Computed values

| crystal | space group | system | functional | result | expt. |
|---|---|---|---|---|---|
| GaAlAs₂ | P3m1, trigonal | - | DFT (r2SCAN) | density 4.483 g/cm³; mean distance to the nearest neighbour 2.454 Å; lattice constant a 4.001 Å; lattice constant c 6.588 Å; mean distance from the As site to its 4 nearest neighbours 2.457 Å | - |
| GaAlNAs | Pmm2 | - | DFT-PBEsol | density 4.803 g/cm³; mean distance to the nearest neighbour 2.092 Å; lattice constant a 3.484 Å; lattice constant b 3.632 Å; lattice constant c 5.071 Å; mean distance from the As site to its 4 nearest neighbours 2.382 Å | - |
| FePd₂PtNi₄ | P4mm, tetragonal | - | DFT-PBE | density 11.29 g/cm³; mean distance to the nearest neighbour 2.542 Å; lattice constant a 3.749 Å; lattice constant c 7.310 Å; mean distance from the Pd site to its 12 nearest neighbours 2.690 Å | - |
| Hf3Mn | P4/mmm | - | DFT-PBE | density 12.90 g/cm³; mean distance to the nearest neighbour 2.834 Å; lattice constant a 3.207 Å; lattice constant c 7.391 Å; mean distance from the Hf site to its first shell of neighbours 3.126 Å | - |
| TaRuC₂ | P4/mmm, tetragonal | - | DFT-PBE | density 11.85 g/cm³; mean distance to the nearest neighbour 2.199 Å; lattice constant a 3.110 Å; lattice constant c 4.434 Å; mean distance from the Ru site to its 6 nearest neighbours 2.205 Å | - |
| β-SnSe | Cmcm, orthorhombic | - | rev-vdW-DF2 | density 6.117 g/cm³; mean distance to the nearest neighbour 2.742 Å; lattice constant a 4.261 Å; lattice constant b 11.78 Å; lattice constant c 4.278 Å; mean distance from the Sn site to its 5 nearest neighbours 2.968 Å | SnSe (orthorhombic distorted rock salt, Pnma): density 6.18 g/cm³ (300 K) |
| GaAl₂Sb₃ | P3m1, trigonal | - | DFT-PBEsol | density 4.650 g/cm³; mean distance to the nearest neighbour 2.659 Å; lattice constant a 4.351 Å; lattice constant c 10.65 Å; mean distance from the Sb site to its 4 nearest neighbours 2.664 Å | - |
| Cs₂IBr | R3̄m, rhombohedral | - | DFT-PBE | density 3.548 g/cm³; mean distance to the nearest neighbour 3.771 Å; lattice constant a 5.379 Å; lattice constant c 26.49 Å; mean distance from the I site to its 6 nearest neighbours 3.892 Å | - |
| Ba₂Mn₂OSe₂F₂ | I4/mmm, tetragonal | spins antiparallel between neighbouring (101) planes | DFT-PBEsol | density 5.772 g/cm³; mean distance to the nearest neighbour 2.470 Å | - |
| La₂CaMoO₆ | R3̄, rhombohedral | - | DFT-PBE | density 5.872 g/cm³; mean distance to the nearest neighbour 2.138 Å; lattice constant a 5.978 Å; lattice constant c 13.97 Å; mean distance from the Ca site to its 6 nearest neighbours 2.314 Å | - |
| LaAlO₃ | P3m1, trigonal | - | PBE+D3(BJ) | density 5.365 g/cm³; mean distance to the nearest neighbour 2.045 Å; lattice constant a 3.527 Å; lattice constant c 6.143 Å; mean distance from the La site to its 6 nearest neighbours 2.369 Å | LaAlO3 (perovskite, R-3c): density 6.532 g/cm³ (from unit-cell volume) |
| Te₂Nb₂O₉ | Fdd2, orthorhombic | - | DFT-PBEsol | density 5.359 g/cm³; mean distance to the nearest neighbour 1.874 Å; lattice constant a 7.032 Å; lattice constant b 28.78 Å; lattice constant c 7.166 Å; mean distance from the Nb site to its 5 nearest neighbours 1.945 Å | - |
| Sn5ZnO6 | P-3m1 | - | DFT-PBEsol | density 7.108 g/cm³; mean distance to the nearest neighbour 2.422 Å; lattice constant a 3.369 Å; lattice constant c 17.94 Å; mean distance from the Sn site to its 6 nearest neighbours 2.504 Å | - |
| In₃BP₃Sb | P3m1, trigonal | - | DFT-PBEsol | density 4.993 g/cm³; mean distance to the nearest neighbour 2.428 Å; lattice constant a 4.000 Å; lattice constant c 13.68 Å; mean distance from the In site to its 4 nearest neighbours 2.560 Å | - |
| Ni6Li6Zn2SnGe | Fmm2 | - | DFT (LDA) | density 6.426 g/cm³; mean distance to the nearest neighbour 2.448 Å; lattice constant a 8.215 Å; lattice constant b 10.30 Å; lattice constant c 8.748 Å; mean distance from the Ni site to its 12 nearest neighbours 2.534 Å | - |
| V₂O₅ | I4/mmm, tetragonal | - | DFT-PBEsol | density 2.854 g/cm³; mean distance to the nearest neighbour 1.772 Å; lattice constant a 4.924 Å; lattice constant c 8.730 Å; mean distance from the V site to its 5 nearest neighbours 1.785 Å | V2O5 (orthorhombic, Pmmn): density 3.36 g/cm³ |
| WIrO₄ | P6̄m2, hexagonal | - | PBE+D3(BJ) | density 10.23 g/cm³; mean distance to the nearest neighbour 2.074 Å; lattice constant a 2.885 Å; lattice constant c 9.909 Å; mean distance from the Ir site to its 6 nearest neighbours 2.080 Å | - |
| Sn₂CS₂ | I4/mmm, tetragonal | - | r²SCAN+rVV10 | density 5.767 g/cm³; mean distance to the nearest neighbour 2.396 Å; lattice constant a 4.780 Å; lattice constant c 7.902 Å; mean distance from the Sn site to its 2 nearest neighbours 2.390 Å | - |
| W₂O₃S₃ | Cmm2, orthorhombic | - | PBE+D3(BJ) | density 4.735 g/cm³; mean distance to the nearest neighbour 1.986 Å; lattice constant a 7.183 Å; lattice constant b 9.080 Å; lattice constant c 5.505 Å; mean distance from the W site to its first shell of neighbours 2.009 Å | - |
| Al₃GaO₆ | R32, rhombohedral | R32 ordering, 39% unlike pairs | DFT-PBE | density 4.525 g/cm³; mean distance to the nearest neighbour 1.892 Å; lattice constant a 4.867 Å; lattice constant c 26.48 Å | - |
| Al₃NPAs | Imm2, orthorhombic | - | DFT-PBEsol | density 3.260 g/cm³; mean distance to the nearest neighbour 2.182 Å; lattice constant a 3.688 Å; lattice constant b 3.693 Å; lattice constant c 15.02 Å | - |
| Ga₄NPAs₂ | P4̄2m, tetragonal | Imm2 ordering, 100% unlike pairs | DFT-PBEsol | density 5.241 g/cm³; mean distance to the nearest neighbour 2.184 Å; lattice constant a 5.305 Å; lattice constant c 5.333 Å | - |
| NbNiSi | F4̄3m, cubic | - | DFT-PBE | density 6.553 g/cm³; mean distance to the nearest neighbour 2.454 Å; lattice constant a 5.668 Å; mean distance from the Nb site to its 4 nearest neighbours 2.454 Å | - |
| cubic ZrC | - | - | DFT (r2SCAN) | density 6.550 g/cm³; mean distance to the nearest neighbour 2.356 Å; lattice constant a 4.713 Å; mean distance from the Zr site to its 6 nearest neighbours 2.356 Å | density 6730 kg/m³, a = 4.67 Å (face-centred cubic) |
| spinel ZnCr₂S₄ | - | biaxially strained by -0.8% in the (001) plane | DFT-PBE | density 3.948 g/cm³; mean distance to the nearest neighbour 2.361 Å; shortest distance from Cr to its first shell of neighbours 2.399 Å; longest distance from Cr to its first shell of neighbours 2.409 Å; strain normal to the (001) plane 0.799 % | unstrained ZnCr2S4 (kalininite, spinel, Fd-3m): density 4.045 g/cm³ (natural mineral with minor Cu, V and Sb, calculated from X-ray cell) |
| AgIn₃As₂Se₂ | P4̄m2, tetragonal | - | DFT-PBEsol | density 5.673 g/cm³; mean distance to the nearest neighbour 2.618 Å; lattice constant a 4.278 Å; lattice constant c 12.15 Å; mean distance from the Ag site to its 4 nearest neighbours 2.604 Å | - |
| AlGa₃As₄ | Cm, monoclinic | - | DFT (LDA) | density 5.010 g/cm³; mean distance to the nearest neighbour 2.430 Å; lattice constant a 14.75 Å; lattice constant b 3.964 Å; lattice constant c 6.860 Å; β of the conventional cell 117.7 ° | - |
| In₂Ga₃AlAs₆ | Cm, monoclinic | - | DFT-PBEsol | density 5.171 g/cm³; mean distance to the nearest neighbour 2.481 Å; lattice constant a 15.22 Å; lattice constant b 4.092 Å; lattice constant c 9.814 Å; β of the conventional cell 105.8 ° | - |
| Hg5S3Se2 | Cm | - | DFT-PBEsol | density 7.822 g/cm³; mean distance to the nearest neighbour 2.564 Å; lattice constant a 14.03 Å; lattice constant b 4.227 Å; lattice constant c 10.35 Å; β of the conventional cell 119.6 ° | - |
| BaSO₃ | P2₁/m, monoclinic | - | DFT-PBEsol | density 4.523 g/cm³; mean distance to the nearest neighbour 1.787 Å; lattice constant a 4.622 Å; lattice constant b 5.461 Å; lattice constant c 6.578 Å; β of the conventional cell 106.0 ° | density 4.44 g/cm³ |
| Sn₂Zr₂SSe₇ | P3m1, trigonal | - | rev-vdW-DF2 | density 5.467 g/cm³; mean distance to the nearest neighbour 2.696 Å; lattice constant a 3.798 Å; lattice constant c 24.42 Å; mean distance from the Zr site to its 6 nearest neighbours 2.677 Å | - |
| CeSb | Fm3̄m, cubic | biaxially strained by +2% in the (001) plane | DFT-PBEsol | density 6.835 g/cm³; mean distance to the nearest neighbour 3.125 Å; shortest distance from Ce to its first shell of neighbours 3.125 Å; longest distance from Ce to its first shell of neighbours 3.191 Å; strain normal to the (001) plane -0.104 % | - |